First-principles data

| formula | system | theory | remark | result |
|---|---|---|---|---|
| inward nitrogen diffusion at NiAl(100) (Al-terminated) | from the most stable adsorbed state of N to its most stable absorbed state at depth ≤ 2.15 Å, at 1.5 atoms/nm² | r2SCAN+rVV10 on rescaled rev-vdW-DF2 geometries | not checked against measurements | overall activation energy (no ZPE) 2.63 eV |
| hydroxylated monoclinic HfO2(-111), with 2.3 terminal OH and 2.3 bridging OH per nm² | reaction O-H* + Cu(dmap)2 → O-Cu(dmap)* + Hdmap (first ligand exchange; dmap = 1-dimethylamino-2-propoxo), 1.31 nm² cell | HSE06-D3(BJ)//r2SCAN+rVV10 | r2SCAN+rVV10 missed its lab check on barriers; the path ends above the lowest product, and the step's own rise may be far lower | overall activation energy, largest rise from any state to a later one, with desorption included 2.20 eV |
| β-ZrF4(100) with one added ZrF4 unit | ligand transfer F* + BCl3 → Cl* + BFCl2, which hands Cl to the added Zr atom (originally bonded to 6 F), 1.54 nm² cell | HSE06-D3(BJ)//r2SCAN+rVV10 | r2SCAN+rVV10 missed its lab check on barriers; a more strongly bound state lies off this path | overall energy barrier, desorption included (largest energy rise from any state to any later state) 0.30 eV |
| inward phosphorus diffusion at TaSi2(10-12) (Si-terminated) | from the most stable adsorbed state of P to its most stable absorbed state at depth ≤ 2.15 Å, at 1.0 atoms/nm² | BEEF-vdW on rescaled rev-vdW-DF2 geometries | not checked against measurements | overall activation energy (no ZPE) 4.44 eV |
| α-cristobalite SiO2(101) surface with 4.9 single silanol groups/nm² | reaction Si-O-H* + Zr(NMe2)4 → Si-O-Zr(NMe2)3* + HNMe2 (next cycle's ligand exchange; following O-H* + SiCl4 → O-SiCl3* + HCl and then O-SiCl3* + H2O → O-SiCl2(OH)* + HCl and then O-SiCl2(OH)* + H2O → O-SiCl(OH)2* + HCl and then O-SiCl(OH)2* + H2O → O-Si(OH)3* + HCl; the grafted Si is bonded to one O of the surface), cell area 1.63 nm² | HSE06-D3(BJ)//r2SCAN+rVV10 with a ωB97M-V cluster correction | r2SCAN+rVV10 missed its lab check on barriers; no saddle was found; the barrier from the intact adsorbed state is unknown | overall activation energy (maximum energy increase from any state to any later state, including desorption) 0.73 eV |
| β-Si3N4(0001) surface with 6.0 NH2/nm² and 6.0 NH/nm² | reaction Ga-N-H* + TiCl4 → Ga-N-TiCl3* + HCl (next cycle's ligand exchange; following N-H* + GaMe3 → N-GaMe2* + CH4 and then N-GaMe2* + NH3 → N-GaMe(NH2)* + CH4 and then N-GaMe(NH2)* + NH3 → N-Ga(NH2)2* + CH4; the grafted Ga is bonded to one N and one NH2 of the surface), cell area 1.50 nm² | RPBE//r2SCAN+rVV10 | r2SCAN+rVV10 missed its lab check on barriers; a higher saddle may lie on the way; the path ends above the lowest product, and the step's own rise may be far lower | overall activation energy (maximum energy increase from any state to any later state, including desorption) 1.09 eV |
| Ge(110), with one H on each top Ge atom | etch step (*Ge)(*GeH)2Ge• + FNO(g) → (*Ge)(*GeH)2GeF + NO(g) (the dangling bond taking F from FNO), 1.36 nm² cell | RPBE//r2SCAN+rVV10 | r2SCAN+rVV10 missed its lab check on barriers; a lower path may exist; no saddle was found; semilocal DFT tends to lower or remove radicals' barriers | overall activation energy (maximum energy rise from any state to any later state, desorption included) 0.00 eV |
| fluorinated β-Ga2O3(010) with 11.6 F/nm² | ligand transfer F* + Hhfac → hfac* + HF, which hands hfac to a top Ga atom (originally bonded to 3 F and 2 O), 1.37 nm² supercell | HSE06-D3(BJ)//r2SCAN+rVV10 | r2SCAN+rVV10 missed its lab check on barriers; a lower path may exist; a more strongly bound state lies off this path; the surface is metastable, as it has a lower form | overall energy barrier, desorption included (largest energy rise from any state to any later state) 0.79 eV |
| inward carbon diffusion at Al3Ti(110) (Al-terminated) | from the most stable adsorbed state of C to its most stable absorbed state at depth ≤ 2.15 Å, at 1.4 atoms/nm² | BEEF-vdW on rescaled rev-vdW-DF2 geometries | not checked against measurements | overall activation energy (no ZPE) 0.54 eV |
| (01-12) surface of InF3 | ligand transfer F* + AlCl3 → Cl* + AlFCl2, which hands Cl to a top In atom (originally bonded to 6 F), 1.17 nm² supercell | HSE06-D3(BJ)//r2SCAN+rVV10 | r2SCAN+rVV10 missed its lab check on barriers; a higher saddle may lie on the way; a lower path may exist; a more strongly bound state lies off this path | overall energy barrier, desorption included (largest energy rise from any state to any later state) 1.82 eV |
| O diffusion into the Ru(0001) surface | 15.7 at./nm² of adsorbed O (9 per simulation cell), weakest-bound atom migrating from the shallower (≤ 2.15 Å) to the deeper (2.15–4.3 Å) subsurface region, most stable site in each, others as surface spectators | r2SCAN+rVV10 on rescaled rev-vdW-DF2 geometries | not checked against measurements | overall activation energy (no ZPE) 1.75 eV |
| inward diffusion of F at the Ni-terminated δ-Ni2Si(100) surface | axes b < a < c, the most weakly bound atom of an adsorbed layer of 5.7 F atoms/nm² (3 per cell), with the others left on the surface, from its most stable site on the surface to that up to 2.15 Å deep | BEEF-vdW on rescaled rev-vdW-DF2 geometries | not checked against measurements; the saddle leads to a state with another adatom moved | overall activation energy (no ZPE) 3.14 eV |
| inward H diffusion step at the Ti5Si3(0001) surface terminated by Si and Ti | from the most stable adsorbed state of H to its most stable absorbed state at depth ≤ 2.15 Å, at 2.1 atoms/nm² | r2SCAN+rVV10 on rescaled rev-vdW-DF2 geometries | not checked against measurements; the slab may have a lower magnetic state | overall activation energy (no ZPE) 0.88 eV |
| five-coordinate site of GaF3(01-12) | ligand transfer F* + SiHCl(CH3)2 → H* + SiFCl(CH3)2, which hands H to a top Ga atom (originally bonded to 5 F), 2.01 nm² supercell | RPBE//r2SCAN+rVV10 | r2SCAN+rVV10 missed its lab check on barriers; a lower path may exist; a more strongly bound state lies off this path | overall energy barrier, desorption included (largest energy rise from any state to any later state) 1.42 eV |
| H diffusion into the Mo(111) surface | 8 H adatoms per cell (15.5 per nm²), the least tightly bound one going from its lowest-energy adsorbed state to its lowest-energy absorbed state up to 2.15 Å deep, the rest staying on the surface | rev-vdW-DF2 | not checked against measurements; a lower route may have been missed | overall activation energy (no ZPE) 0.89 eV |
| anatase TiO2(001) surface hydroxylated with 4.7 singly coordinated (terminal) OH per nm² | reaction O-H* + Sn(NMe2)4 → O-Sn(NMe2)3* + HNMe2 (first ligand exchange), 1.28 nm² supercell | r2SCAN+rVV10 | this method missed its lab check on barriers; a barrierless path may exist; a higher saddle may lie on the way; other bonds change too; the saddle covers only a later part of the step | overall activation energy, largest rise from any state to a later one, with desorption included 0.52 eV |